DFT results

We ran r2SCAN+rVV10 on Sc4Bi2O (I4/mmm) and found that its energy to sulfide it with H2S is -0.01 eV per H₂S.

We ran r2SCAN+rVV10 on ZnIn2SnO6 (R3) and found that its energy to sulfide it with H2S is -0.94 eV per H₂S.

When Mg3NiO4 (Pm-3m) is calculated with r2SCAN meta-GGA, the energy to sulfide it with H2S is -0.72 eV per H₂S.